Calculations on the recoil ejection of I from the surface of Si(100)-(2×1):H surface (one H per dimer atom) after substitution of I for H at 0.8 sites/nm² (iodine at the very top of the slab, attached through 1 I–Si bond, recoiling perpendicularly outward, 0 K, 1.18 nm² cell) with PBEsol on r2SCAN geometries (remark: the same calculation in r2SCAN missed its lab check on differences between elements' cohesive energies) yield a ΔE for removal of neutral I to infinity (all atoms frozen) of 3.30 eV. Calculations on the recoil ejection of Br from the surface of Br-substituted a-HfO2 that started with 6.7 OH per nm², with 3.3 Br per nm² replacing OH (outward normal impulse on the bromine atom, bound to the surface via 2 hafnium neighbors and recessed 2.00 Å from the highest atom, 1.19 nm² simulation cell at 0 K) with HSE06 on r2SCAN geometries (remark: not checked against measurements; a learned potential made the glass) yield a ΔE for removal of neutral Br to infinity (all atoms frozen) of 5.05 eV. With DFT-r2SCAN, we obtain for the recoil ejection of O from the surface of initially bare TiN(100), then modified (added O: 22.4 per nm²) (kick along the outward normal to the O atom, which has 2 O-Ti bonds to the surface and is outermost, 0.71 nm² cell at 0 K) (remark: not checked against measurements) a ΔE for removal of neutral O to infinity (all atoms frozen) of 8.79 eV. Calculations on the recoil ejection of AlF2 from the surface of fluorinated α-Al2O3(0001), with 5.1 terminal F and 5.1 bridging F per nm² (kick along the outward normal to the group AlF2 as a whole with ligands that it shared with its neighbours, which has 2 Al-O and 2 F-Al bonds to the surface and whose Al lies 1.61 Å below the highest atom, 1.37 nm² cell at 0 K) with r2SCAN+rVV10 on r2SCAN geometries (remark: not checked against measurements) yield an energy to remove a neutral AlF2 fragment to infinity without any relaxation of 11.26 eV. With RPBE on r2SCAN geometries, we obtain for the recoil ejection of Cl from the surface of rearranged amorphous SiO2 with free OH, then modified by adding 0.7 HCl per nm² (chlorine at a depth of 0.33 Å from the slab's highest atom, attached through 1 Cl–Si bond, recoiling perpendicularly outward, 0 K, 1.45 nm² cell) (remark: not checked against measurements; a learned potential made the glass) a ΔE for removal of neutral Cl to infinity (all atoms frozen) of 4.74 eV. Calculations on the recoil ejection of CuH from the surface of initially bare Cu(110), then modified (added H: 1.4 per nm²) (kick along the outward normal to the group CuH as a whole with ligands that it shared with its neighbours, which has 7 Cu-Cu and 2 H-Cu bonds to the surface and whose Cu lies 0.51 Å below the highest atom, 0.72 nm² cell at 0 K) with r2SCAN+rVV10 on r2SCAN geometries (remark: the same calculation in r2SCAN missed its lab check on differences between elements' cohesive energies) yield an energy to remove a neutral CuH fragment to infinity without any relaxation of 4.57 eV. Calculations on the recoil ejection of P from the surface of clean (110) surface of InP (outward normal impulse on the phosphorus atom, bound to the surface via 3 indium neighbors and recessed 0.01 Å from the highest atom, 1.47 nm² simulation cell at 0 K) with r2SCAN+rVV10 on r2SCAN geometries (remark: not checked against measurements) yield a ΔE for removal of neutral P to infinity (all atoms frozen) of 5.57 eV. With RPBE on r2SCAN geometries, we obtain for the recoil ejection of Mo from the surface of Mo(110) covered by a half-monolayer O adlayer in threefold hollows, (2×1) periodicity (0 K, 1.12 nm² cell, Mo kicked outward along the normal, 10 Mo-Mo and 2 Mo-O bonds to the surface, 1.12 Å below the topmost atom) (remark: the same calculation in r2SCAN missed its lab check on differences between elements' cohesive energies) a ΔE for removal of neutral Mo to infinity (all atoms frozen) of 8.46 eV.